Calculated properties

Mn2ZnC(11-20) slab (#166), slab thickness = 5.6 Å by r2SCAN meta-GGA (remark: doubtful) → workfunction 4.09 eV
Y2ScAg(110) slab (#123), slab thickness = 7.4 Å by r²SCAN+rVV10 → workfunction 3.10 eV
V2Mo(110) slab (#139), slab thickness = 6.4 Å by r2SCAN meta-GGA → workfunction 4.84 eV
Ti4SbN2S (P-6m2), (11-20) surface, 6.4 Å film by r²SCAN+D3(BJ) → workfunction 3.81 eV
Mg8Rh2Au(001) slab (#12), slab thickness = 6.2 Å by HSE06 hybrid DFT → workfunction 3.38 eV
MoMnIrSi (F-43m), (110) surface, 6.3 Å film by TM (remark: doubtful) → workfunction 4.60 eV
SnNi2Se3 (P-3m1), (0001) surface, 10.1 Å film by r²SCAN-L → workfunction 4.56 eV
Pt5In2(110) slab (#66), slab thickness = 11.9 Å by r2SCAN meta-GGA → workfunction 4.83 eV
Ta2Rh2In, (001) surface slab, thickness t ≈ 8 Å (ordered-cell indices), Nb substitution at the outermost Ta sites by MS-PBEl → workfunction 4.24 eV
UPS (P4/nmm), (100) surface, 7.4 Å film by LDA+SOC (remark: doubtful) → workfunction 4.20 eV
Sr2Ca2Mg (I4/mmm), (110) surface, 11.7 Å film by DFT (PBEsol) → workfunction 2.74 eV
NbW4(110) slab (#12), slab thickness = 12.7 Å by DFT (PBEsol) → workfunction 4.52 eV